Calculated properties

revPBE predicts that Al$_{5}$W [P6$_{3}$22] has a density of states within about 0.4 eV of the Fermi level of 0.178 states/eV per atom.
DFT (r2SCAN) gives Zn on a lattice site in Ru [Fm$\bar{3}$m] (1 in 27) a density of states within about 0.4 eV of the Fermi level of 0.970 states/eV per atom.
DFT-PBE gives CSi$_{3}$ [Fmm2] a density of states within about 0.4 eV of the Fermi level of 0.122 states/eV per atom.
r²SCAN+SOC predicts that NbTiSi$_{4}$ [Amm2] has a density of states within about 0.4 eV of the Fermi level of 0.372 states/eV per atom.
DFT (LDA) gives NiTiSi [P4/nmm] a density of states within about 0.4 eV of the Fermi level of 0.640 states/eV per atom.
DFT-PBE gives a neutral Ni-site vacancy in CuAl2-type NiZr$_{2}$ (24-atom cell) a density of states within about 0.4 eV of the Fermi level of 1.204 states/eV per atom.
DFT-PBE gives Bi substituting for Si in NiSi2 [Fm-3m] (1 in 16) a density of states within about 0.4 eV of the Fermi level of 0.318 states/eV per atom.
DFT-PBEsol predicts that a Ga-for-Fe substitution (next to 4 Fe, 4 Ni and 4 Pt) in Ni$_{3}$Pt$_{2}$Fe$_{3}$ [P$\bar{4}$m2] (16.7% Ga) has a density of states within about 0.4 eV of the Fermi level of 0.910 states/eV per atom, a spin polarisation near the Fermi level of -49.06 %, a net spin moment of the cell of 19.45 μB and a largest spin moment on one atom of 2.874 μB.